Calculated properties

WC gives AuCoCuSn (space group Pmmm, orthorhombic) a calculated electronic band gap of 0.00 eV.